Simulation summary

WC-type NbN (11-20), 8.8 Å film by GGA-PBEsol => γ_surf 3.24 J/m2
hexagonal close-packed Pd (10-10), 4.8 Å film by r²SCAN => γ_surf 1.48 J/m2; vs experiment: Pd (fcc, Fm-3m): mean surface energy = 2.1 J/m²
orthorhombic ThRu2B2 (001) (space group Fddd), 10.0 Å film by r²SCAN => γ_surf 2.25 J/m2
delta-WN (11-20), 7.2 Å film by GGA-PBE => γ_surf 1.75 J/m2
orthorhombic In2GaSb3 (010) (space group Imm2), 13.5 Å film by DFT-LDA (remark: doubtful: it includes the strain energy of another functional's geometry) => γ_surf 0.55 J/m2
CoNi2Si6 (space group Immm), (001) surface, 11.4 Å film by MACE-MPA-0 (machine-learned potential) => γ_surf 1.32 J/m2
Ti3SeS2 (space group Cm), (010) surface, 8.2 Å film by PET-MAD-S 1.6 (machine-learned potential) => γ_surf 1.48 J/m2
tetragonal RhCuAl4 (100) (space group I422), 12.0 Å film by PET-MAD-S 1.6 (machine-learned potential) => γ_surf 1.67 J/m2
tetragonal Ti2NbN3 (001) (space group I4/mmm), 6.4 Å film by PET-OMat-S (machine-learned potential) => γ_surf 1.15 J/m2
PbCl2-type CaF2 (010), 5.5 Å film by vdW-DF-C09 => γ_surf 0.99 J/m2; vs experiment: CaF2 (Fm-3m): surface energy = 0.45 J/m² (298 K)
Ga3PAsSb (space group P3m1), (11-20) surface, 8.2 Å film by MACE-MPA-0 (machine-learned potential) => γ_surf 0.46 J/m2
orthorhombic ordered Hf0.5Ti0.5Si2 (010) (space group Amm2), 3.6 Å film by PET-MAD-S 1.6 (machine-learned potential) => γ_surf 2.00 J/m2
tetragonal FeNi2 (100) (space group I4/mmm), 5.0 Å film by PET-OMat-S (machine-learned potential) => γ_surf 2.46 J/m2
hexagonal ZrN (10-10) (space group P6_3/mmc), 8.2 Å film by DFT-LDA => γ_surf 2.57 J/m2
monoclinic Pb2Be2MgS5 (100) (space group C2/m), 12.9 Å film by GGA-PBEsol (remark: doubtful: it includes the strain energy of another functional's geometry) => γ_surf 0.16 J/m2
cubic LuReNiAl (110) (space group F-43m), 4.4 Å film by vdW-DF (remark: doubtful: it includes the strain energy of another functional's geometry) => γ_surf 1.09 J/m2
InAlN2 (space group I-42d), (110) surface, 8.3 Å film by DFT-LDA (remark: doubtful: it includes the strain energy of another functional's geometry) => γ_surf 2.08 J/m2
FeSi-type ZrSb (001), 8.4 Å film by PET-MAD-S 1.6 (machine-learned potential) => γ_surf 1.12 J/m2
rock-salt PbSe (001), 12.3 Å film by WC => γ_surf 0.23 J/m2
orthorhombic SnO2 (010) (space group Pbca), 4.8 Å film by r²SCAN (remark: doubtful: it includes the strain energy of another functional's geometry) => γ_surf 1.31 J/m2
tetragonal Ag3Al (100) (space group I4/mmm), 8.0 Å film by PET-OMAD-S (machine-learned potential) => γ_surf 1.22 J/m2
monoclinic MnFe2Co2 (001) (space group C2/m), 13.3 Å film by GGA-PBEsol => γ_surf 2.96 J/m2
trigonal ordered Cd0.5Zn0.5O (11-20) (space group P3m1), 8.4 Å film by r²SCAN (remark: doubtful: it includes the strain energy of another functional's geometry) => γ_surf 0.84 J/m2
monoclinic Bi4AsTe4I (010) (space group C2/m), 6.5 Å film by DFT-LDA (remark: doubtful: it includes the strain energy of another functional's geometry) => γ_surf 0.45 J/m2
tetragonal LiGe (001) (space group I4_1/amd), 11.4 Å film by GGA-PBEsol => γ_surf 0.51 J/m2
NiAuSn8 (space group C222), (010) surface, 22.8 Å film by GGA-PBEsol (remark: doubtful: it includes the strain energy of another functional's geometry) => γ_surf 0.59 J/m2
monoclinic In2O3 (100) (space group C2/m), 5.8 Å film by GGA-PBE (remark: doubtful: it includes the strain energy of another functional's geometry) => γ_surf 0.62 J/m2
GaAlBi2 (space group P3m1), (11-20) surface, 11.2 Å film by PBE+D3 (remark: doubtful: it includes the strain energy of another functional's geometry) => γ_surf 0.46 J/m2
rhombohedral ordered ZnSe0.8Te0.2 (11-20) (space group R3m), 8.0 Å film by PET-OMat-S (machine-learned potential) => γ_surf 0.25 J/m2
orthorhombic ordered Mg0.5Cd0.5ScV (100) (space group Cmmm), 5.7 Å film by GGA-PBEsol => γ_surf 1.37 J/m2
orthorhombic Sr2CuO3 (010) (space group Immm), 3.9 Å film by GGA-PBEsol => γ_surf 1.02 J/m2
monoclinic Au4N3F3 (100) (space group C2), 9.0 Å film by r²SCAN (remark: doubtful: it includes the strain energy of another functional's geometry) => γ_surf 0.70 J/m2